First-principles data

Formula & Space group & Functional & Remark & Mixing energy relative to Po and Se in the Pm-3m structure [meV per atom] \\
\hline
PoSe3 & Im-3m & r²SCAN & doubtful & 3.445 \\
PoSe & P4/mmm & GGA-PBEsol & doubtful: the cell and its end members may not have kept one structure & -10.27 \\